Simulation summary

Within r2SCAN+rVV10, Cs3SbTe3 (R3m) is found to have an average sound velocity vm of 1.40 km/s, a maximum sound velocity over all directions of 2.72 km/s, a minimum sound velocity over all directions of 1.13 km/s, a longitudinal acoustic impedance of the polycrystalline aggregate of 10.4 MRayl and a Cahill minimum thermal conductivity κ_min at 300 K of 0.20 W/mK.

Sm2OSeF2 (P63/m) was studied in r²SCAN, where its average sound velocity vm equals 2.99 km/s, its maximum sound velocity over all directions equals 5.31 km/s, its minimum sound velocity over all directions equals 2.55 km/s, its longitudinal acoustic impedance of the polycrystalline aggregate equals 33.8 MRayl and its Cahill minimum thermal conductivity κ_min at 300 K equals 0.78 W/mK.

AlHfF7 (P21) was studied in r²SCAN, where its average sound velocity vm equals 3.93 km/s, its maximum sound velocity over all directions equals 7.17 km/s, its minimum sound velocity over all directions equals 2.71 km/s, its longitudinal acoustic impedance of the polycrystalline aggregate equals 31.8 MRayl and its Cahill minimum thermal conductivity κ_min at 300 K equals 1.21 W/mK.

Within r2SCAN+rVV10, SnClF (Pnma) is found to have an average sound velocity vm of 1.76 km/s, a maximum sound velocity over all directions of 3.94 km/s, a minimum sound velocity over all directions of 1.05 km/s, a longitudinal acoustic impedance of the polycrystalline aggregate of 12.6 MRayl and a Cahill minimum thermal conductivity κ_min at 300 K of 0.43 W/mK.